Formula  Space group  System  Method  Remark  Formation energy [eV per atom]  experimental value
LiGeBiTe3  P3m1  -  rev-vdW-DF2  -  -0.40  -
tetragonal Ta2W3  I4/mmm, No. 139  -  r2SCAN+SOC  -  -0.11  -
Ga2ZrO5  Cmcm  -  GGA-PBEsol  -  -2.48  -
AlB2NSb2  P3m1  -  LDA+SOC  doubtful: it includes the strain energy of another functional's geometry  -0.03  -
monoclinic AlAu2LaO4  C2/m, No. 12  -  GGA-PBEsol  -  -1.93  -
Pb3HgSSe3  Cm  -  SG4  -  -0.39  -
Hg2Zn2S3Te  P4mm  -  PBEsol+D3(BJ)  doubtful: it includes the strain energy of another functional's geometry  -0.27  -
rhombohedral Bi2SSb  R-3m, No. 166  -  HSE  doubtful: it includes the strain energy of another functional's geometry  0.03  -
monoclinic gadolinium dicarbide  C2/m, No. 12  -  PET-OMat-S (machine-learned potential)  -  -0.30  GdC2 (I4/mmm): formation enthalpy -25 kcal/mol, or -0.361 eV/atom (298 K)
monoclinic Ge4IrPd3  Pm, No. 6  -  SOGGA11  doubtful: it includes the strain energy of another functional's geometry  -0.53  -
tetragonal ordered Mg0.5Zn0.5PbSe2  I-4, No. 82  -  PET-OMat-S (machine-learned potential)  -  -0.65  -
Mg2MnPN4  Fmm2  -  vdW-DF-C09  doubtful: it includes the strain energy of another functional's geometry  -0.93  -
trigonal ordered Mg0.25Cd0.5Hg0.25Te  P3m1, No. 156  P3m1-type order, 30% pairs of dissimilar atoms  BEEF-vdW  -  -0.45  -
monoclinic Ag2BeS4Si  C2, No. 5  C2 ordering  r²SCAN  -  -0.57  -
monoclinic Ba2CdSrTe4  P2/m, No. 10  -  r²SCAN  -  -1.60  -
tetragonal Ce2MoO6  I-42m, No. 121  -  GGA-PBEsol  -  -2.83  -
monoclinic CaCoS6Sr2  P21/c, No. 14  -  GGA-PBEsol  -  -1.26  -
Mg2Hg2S3Te  Pmmm  -  TM  -  -0.64  -
MoMn3  Cmcm  -  MACE-MPA-0 (machine-learned potential)  -  0.06  -
CdZnPbO4  P2/m  -  r²SCAN  -  -1.22  -
tetragonal AlMo4Ti5  P4/mmm, No. 123  -  HSE  -  -0.11  -
Mn2Pb3Se3Te2  R-3m  -  GGA-PBEsol  -  -0.27  -
tetragonal AgCuGeHgTe4  I-4, No. 82  -  r²SCAN  -  -0.14  -
C22H12O4  P-1  -  HSE06+D3(BJ)  doubtful: it includes the strain energy of another functional's geometry  -0.10  -
trigonal Ag2C2O6Pb  P-3, No. 147  -  DFT-LDA  doubtful: it includes the strain energy of another functional's geometry  -1.13  -
orthorhombic Po2Rb2Zn  Ibam, No. 72  -  N12  doubtful: it includes the strain energy of another functional's geometry  -0.60  -
tetragonal InPd2Pu2  P4/mbm, No. 127  -  PBEsol+D3(BJ)  not the ground state  -0.36  -
cubic Au2SnY  Fm-3m, No. 225  -  MACE-MPA-0 (machine-learned potential)  -  -0.69  -
tetragonal La5SnZn2  I4/mcm, No. 140  -  r2SCAN+D3(BJ)+SOC  -  -0.44  -
orthorhombic NbO8Zr3  Pmm2, No. 25  -  MACE-MPA-0 (machine-learned potential)  -  -3.23  -
trigonal Se6Ti2Zr  P-31m, No. 162  -  MS-PBEl  doubtful: it includes the strain energy of another functional's geometry  -1.19  -
ZrTeBrI  R3m  -  RPA@r2SCAN  -  -0.73  -